Computed values

compound & theory & Al-Cl distance in the transition state (breaking bond) [Å] & magnitude of the transition state's imaginary frequency (rigid slab) [cm-1] & net Bader charge on the adsorbate in the transition state [e] & zero-point correction to the forward barrier [eV] \\
\hline
the reaction Al(CH3CH(CH2)CH3)Cl* → Al(CH3CH(CH2)CH3)* + Cl* on Al/Ir-terminated IrAl(110) & rev-vdW-DF2 & 2.68 & 78 & 0.54 & 0.00 \\